DFT results

La2Ni8ZnGa (space group P-6m2) was studied in LDA, where its E_f equals -0.38 eV atom⁻¹.

NbHfN₂ (space group P6̄m2, No. 187) was studied in SevenNet-l3i5 (machine-learned potential), where its E_f equals -1.45 eV atom⁻¹.